DFT results

Compound & Case & Functional & Result \\
\hline
one He atom on free-standing monolayer h-BN with a four-atom hole (one N and its three neighbours) whose 6 rim atoms are replaced by O & at the transition state for permeation & r2SCAN+rVV10 & calculated gap between the filled and empty levels at Γ (in a periodic sheet of 68 atoms) 5.38 eV \\
one H2 molecule on free-standing monolayer 1H-MoS2 with O in place of one S of the upper face & in its physisorption well on the upper side & HSE06-D3(BJ) on r2SCAN+rVV10 geometries & calculated gap between the filled and empty levels at Γ (in a periodic sheet of 81 atoms) 2.12 eV \\